Calculated properties

At the r2SCAN+rVV10 level, Na18Mg18RhSnBi16 in P4mm shows a calculated density of 4.86 g cm⁻³, a signed distance to the hull of all other phases (positive above) of 51 meV atom⁻¹, an energy of cohesion of 2.37 eV per atom and a DOS at the Fermi level of 0.14 per eV per atom.
According to r²SCAN, Hf3Ru2Sn2 in I4/mmm has a calculated density of 11.46 g cm⁻³, a signed distance to the hull of all other phases (positive above) of 159 meV atom⁻¹, an energy of cohesion of 5.93 eV per atom and a DOS at the Fermi level of 0.76 per eV per atom.
According to r²SCAN, Sc6Hf2N7 in P-1 has a calculated density of 6.55 g cm⁻³, a signed distance to the hull of all other phases (positive above) of 19 meV atom⁻¹, an energy of cohesion of 6.73 eV per atom and a DOS at the Fermi level of 0.21 per eV per atom.
According to r²SCAN, Zr3Ge2Sb4 in Pmm2 has a calculated density of 7.55 g cm⁻³, a signed distance to the hull of all other phases (positive above) of 1 meV atom⁻¹, an energy of cohesion of 4.54 eV per atom and a DOS at the Fermi level of 0.27 per eV per atom.
According to r²SCAN, Cs2Ba4CuZn4Si29 in I-4 has a calculated density of 3.79 g cm⁻³, a signed distance to the hull of all other phases (positive above) of 15 meV atom⁻¹, an energy of cohesion of 4.05 eV per atom and a DOS at the Fermi level of 0.27 per eV per atom.
At the r²SCAN level, Si39C41 in C2 shows a calculated density of 3.23 g cm⁻³, a signed distance to the hull of all other phases (positive above) of 39 meV atom⁻¹ and an energy of cohesion of 6.43 eV per atom.
At the r²SCAN level, WIr in Pmma shows a calculated density of 21.00 g cm⁻³, a signed distance to the hull of all other phases (positive above) of -26 meV atom⁻¹, an energy of cohesion of 7.85 eV per atom and a DOS at the Fermi level of 0.49 per eV per atom.
At the r2SCAN+rVV10 level, GeSi14C15 in Cm shows a calculated density of 3.44 g cm⁻³, a signed distance to the hull of all other phases (positive above) of 25 meV atom⁻¹ and an energy of cohesion of 6.52 eV per atom.
At the r²SCAN level, TaWN3 in R3m shows a calculated density of 11.25 g cm⁻³, an energy of cohesion of 6.51 eV per atom and a DOS at the Fermi level of 0.299 per eV per atom.
At the r²SCAN level, SrY3Ge4 in Pmmn shows a calculated density of 5.55 g cm⁻³, a signed distance to the hull of all other phases (positive above) of 28 meV atom⁻¹, an energy of cohesion of 4.59 eV per atom and a DOS at the Fermi level of 0.42 per eV per atom.
According to r²SCAN, Sr11Ge4N6 in P4/nbm has a calculated density of 4.48 g cm⁻³, a signed distance to the hull of all other phases (positive above) of 8 meV atom⁻¹ and an energy of cohesion of 3.80 eV per atom.
According to r2SCAN+rVV10, ordered NbHg0.5Zn2.5 in P4/mmm has a calculated density of 9.50 g cm⁻³, a signed distance to the hull of all other phases (positive above) of 82 meV atom⁻¹, an energy of cohesion of 2.93 eV per atom and a DOS at the Fermi level of 0.35 per eV per atom.